- Lu2RuAgC [P4/mmm, no. 123]: DFT-PBEsol E_form -0.4 eV per atom
- CdSn3S4 [P4/mmm, no. 123]: PET-OMat-S (machine-learned potential) bulk elastic modulus 55 GPa
- ZnTe [F-43m]: r²SCAN+D3(BJ)-ATM mean electronic dielectric constant ε∞ 7.832, directionally averaged long-wavelength refractive index 2.799, birefringence n∥ − n⊥ relative to the optic axis 0.000 [lab value: electronic permittivity 7.3 (cubic, 300 K), refractive index 2.719 (cubic, at 2000 nm)]
- ordered SnS0.5Se0.25Te0.25 [C2/m, no. 12]: DFT-r2SCAN mean Sn-site bond distance (CN = 6) 3.005 Å
- ordered Ta0.75Nb1.25Mo [I4/mmm, no. 139]: optB88-vdW volume 17 Å³ per atom
- CuScS2 [I-42d, no. 122]: DFT-HSE06 ρ 3.367 g/cm3, average nearest-neighbor distance 2.379 Å, unit-cell edge length a 5.456 Å, c-axis length 11.44 Å, mean Sc-site bond distance (CN = 4) 2.448 Å
- ordered In0.5Al0.5P0.5Sb0.5 [Pmm2, no. 25]: PBEsol on HSE06 bands + spin-orbit coupling orientation-averaged electron mobility at room temperature 1511 cm²/Vs, μp at room temperature (isotropic average) 486.8 cm²/Vs
- MgY2Rh2 [Immm], at 1.5 GPa: DFT (LDA) density of states within about 0.2 eV of the Fermi energy 0.528 states/eV per atom
- ScIn2SbTe6 [Pm, no. 6]: rVV10 bulk elastic modulus 31 GPa
- Sr2Pd2Ag [Immm, no. 71]: DFT-r2SCAN computed Eg 0.0 eV
- TiMoSeTe3 [P3m1]: DFT (LDA) E_form -0.5 eV per atom
- InAl2NAs2 [P3m1, no. 156], (0001) plane strained biaxially by -1.5%: DFT-r2SCAN computed Eg 0.0 eV
- TaGa [Cmcm, no. 63]: DFT (LDA) volume 16 Å³ per atom
- ordered ZnS0.8Te0.2 [R3m, no. 160]: r²SCAN+SOC electron band mass 0.18 mₑ
- W3Ta [P4/mmm]: DFT (LDA) volume 16 Å³ per atom
- YZr2N3 [I4/mmm, no. 139], (001) plane strained biaxially by +0.5%: DFT-HSE06 (remark: without LO-TO splitting) maximum zone-center phonon frequency (no LO-TO splitting) 522 cm⁻¹